Simulation summary

Hf2BiAs [R3m] by DFT-r2SCAN -> average volume of hafnium atoms by Bader partitioning 15.8 Å^3, average volume of bismuth atoms by Bader partitioning 32.6 Å^3, average volume of arsenic atoms by Bader partitioning 25.5 Å^3
CaFeV(P2O7)2 [P1] by r²SCAN+U -> O 2p orbital occupancy per atom 5.1, occupied O 2p band centre relative to the VBM -4.51 eV
Ac2FeIrO8 [P-1] by r²SCAN+U -> electron DOS effective mass 6.2 m0, CB effective density of states at 300 K 3.9e+20 per cm³, CB1–CB2 separation within the CBM spin channel 0.05 eV, hole effective mass m_p* 3.4 m0, effective hole mass for density of states calculations 3.2 m0, VB effective density of states at 300 K 1.5e+20 per cm³
Mn5Pd6In [P2/m] by DFT-r2SCAN -> formation enthalpy -0.52 eV/atom